First-principles data

r2SCAN run on CeRhC2 (#78) finished: field gradient Vzz (Rh) = 18.9 ×10²¹ V/m², field gradient's asymmetry (Rh) = 0.14